{"compound": "Zr2Cu5Zn5", "space_group": "Pmmm", "method": "r²SCAN", "spectral width of the hyperbolic regime [eV]": 0.00, "average imaginary part of the interband relative permittivity (800–2500 nm)": 43}
{"compound": "BaLaAuSe3 (barium lanthanum gold selenide)", "space_group": "P2_1/m, monoclinic", "method": "r2SCAN+rVV10", "electron density-of-states effective mass [m0]": 0.56, "conduction band effective density of states N_c at 300 K [cm^-3]": 1.1e+19, "CB1–CB2 separation [eV]": 0.10, "hole effective mass m_h* [m0]": 1.0, "hole density-of-states effective mass [m0]": 2.9, "effective DOS N_v (T = 300 K) [cm^-3]": 1.2e+20}
{"compound": "Na2CeBiSe4 (sodium cerium bismuth selenide)", "space_group": "P2/m, monoclinic", "method": "r2SCAN+rVV10", "magnetization [T]": 0.054}
{"compound": "BaPt3", "space_group": "R-3m", "method": "r²SCAN", "Fermi-level density of states g(E_F) in the presence of SOC [per eV per atom]": 0.51}